Simulation summary

Within r2SCAN, Ga-site Zn (ZnGa) in CoGaSn [F-43m, no. 216] (1 in 8) is found to have a N(E) within ~0.4 eV of E_F of 0.676 states/eV per atom.